DFT results

Calculations on 4H-Au (P63/mmc) (-1.5% uniaxial strain along [0001]) with PW91 yield a mean Fermi velocity ⟨vF⟩ of 13.02 10⁵ m/s.